clean NiSi(010) (Pnma setting, b the shortest axis), Cl atom (in Cl4Mo; bonded to Mo, and to Si of the surface; one of 2 alike) of reacted MoCl5 (split into Cl4Mo (on Ni and Si) and Cl (on Si)), surface coverage 0.89 nm⁻² | r2SCAN+rVV10 (remark: the thin slab distorts; the surface is metastable, as it has a lower form; other products may be lower) | chlorine–molybdenum bond length: 2.54 angstrom | chlorine–silicon bond distance to the surface: 2.28 angstrom | Δz above the uppermost heavy atom of the adsorbate-free surface: 2.1 angstrom
hydroxylated (001) surface of monoclinic ZrO$_2$ with 7.5 bridging OH groups per nm², Cl atom (in ClMoO2; bonded to Mo; accepting an H bond from O) of the adsorbed product of the step O-H* + MoO2Cl2 → O-MoO2Cl* + HCl, surface coverage 0.93 nm⁻² | r2SCAN+rVV10 (remark: the product may have lower forms) | chlorine–molybdenum bond length: 2.39 angstrom | H···A hydrogen-bond length (accepted from O): 2.45 angstrom | Δz above the uppermost heavy atom of the adsorbate-free surface: 1.7 angstrom
bare (101) surface of anatase TiO$_2$, Cl atom (in Cl3MoO; bonded to Mo, and to Ti of the surface) of reacted MoOCl4 (split into Cl3MoO (on O and Ti) and Cl (on Ti)), surface coverage 0.86 nm⁻² | r2SCAN+rVV10 (remark: other products may be lower) | chlorine–molybdenum bond length: 2.50 angstrom | chlorine–titanium bond distance to the surface: 2.57 angstrom | Δz above the uppermost heavy atom of the adsorbate-free surface: 1.6 angstrom
bare Mo(110), Cl atom (in Cl3Mo; bonded to Mo, and to 2 Mo of the surface) of the adsorbed product of the step MoCl4* → MoCl3* + Cl* (earlier: MoCl5 dissociates at its bond to Cl), coverage 0.89 per nm² | r2SCAN+rVV10 (remark: the product may have lower forms) | chlorine–molybdenum bond length: 2.58 angstrom | shortest Cl–Mo bond length to the surface: 2.59 angstrom | Cl-Mo bond length to surface (max): 2.64 angstrom | Δz above the uppermost heavy atom of the adsorbate-free surface: 2.3 angstrom